[r2SCAN] ScHfC (Pmmn): ρλ figure of merit along the worst transport axis = 22.8 ×10⁻¹⁶ Ω m²